DFT results

## B at the Σ3 (112)[1-10] symmetric tilt grain boundary (coherent twin) in bcc Mo, 1.37 solute atoms per nm²
RPBE results
remark: the same calculation in r2SCAN missed its lab check
minimum segregation energy over all sites, relative to the most stable bulk Mo site (negative if bound): -1.22 eV